{"compound": "tetragonal ordered LiI0.5Cl0.5", "space_group": "P4/mmm", "method": "SCAN", "remark": "doubtful: it includes the strain energy of another functional's geometry", "energy of mixing from LiCl and LiI in the Fm-3m structure [meV/atom]": 84.73}
{"compound": "cubic ordered LiI0.875Cl0.125", "space_group": "Fm-3m", "method": "PBE", "remark": "doubtful: it includes the strain energy of another functional's geometry", "energy of mixing from LiCl and LiI in the Fm-3m structure [meV/atom]": 24.04}